Q: What does RPBE ΔSCF on r²SCAN+rVV10 geometries give for a surface Ir atom (bonded to H and 9 Ir; 0.1 Å above the adsorbate-free surface's top heavy atom; one of 2 alike) beside the adsorbed product of the step H2 → H* + H* (H2 dissociates at a bond to H) on adsorbate-free Ir(111) (surface coverage 0.98 nm⁻²) (remark: the product may have lower forms)?
A: The Ir 4f7/2 XPS peak position on a Fermi-referenced binding-energy scale calibrated with one measured line is 60.54 eV and the binding energy offset of the iridium 4f7/2 photoemission peak from the substrate's own peak is -0.27 eV.